Simulation summary

At the DFT-PBEsol level, w-InN (applied [0001]–[1-100] shear of +2.4%) shows an energy relative to the unstrained cell of 1.306 meV/atom and a shear stress of 1.138 GPa.
According to DFT-r2SCAN, a freestanding sheet of Ga2SeTe2 has a density of states within about 0.2 eV of the Fermi level of 0.334 states/eV per atom.
At the DFT-PBE level, TiSi4C5 in I-4m2 shows a bulk modulus of 199 GPa.
According to DFT-PBEsol, Cu6Ir3Pt in P-6m2 (+2.4% biaxial strain in (0001), no Poisson relaxation) has a mean distance to the nearest neighbour of 2.594 Å, a shortest distance from Cu to its first shell of neighbours of 2.547 Å and a longest distance from Cu to its first shell of neighbours of 2.711 Å.
At the MACE-MPA-0 (machine-learned potential) level, TiSiO4 in P2 shows a volume of 16.9 Å³ per atom.
According to DFT-r2SCAN, Ta2Nb2AsP3 in C2 has a lattice constant a of 4.754 Å, a lattice constant b of 11.50 Å, a lattice constant c of 4.754 Å, a density of 9.147 g/cm³, a mean distance to the nearest neighbour of 2.539 Å and a β of the conventional cell of 90.57 °.
At the DFT-PBEsol level, CsKY2Cd2N4 in I-42m (+1.6% biaxial strain in the (001) plane) shows a volume of 23.7 Å³ per atom.
According to MACE-MPA-0 (machine-learned potential), GeSi5N8 in I-4 (8 GPa) has a volume of 9.7 Å³ per atom.
At the GLLB-SC level, MgGeO3 in C2/m (remark: doubtful) shows a hole mass (harmonic mean over directions) of 1.741 m_e.
At the DFT-PBE level, Cs2ClBr in C2/m (+1.6% biaxial strain in the (001) plane) shows a volume of 48.2 Å³ per atom.
According to DFT-PBEsol, SrCaGaTaO6 in I-4 has a volume of 11.9 Å³ per atom.
According to DFT-r2SCAN, ScCo3P2 in P6/mmm has a density of states within about 0.2 eV of the Fermi level of 0.508 states/eV per atom, a spin polarisation near the Fermi level of 34.58 % and a largest spin moment on one atom of 0.082 μB.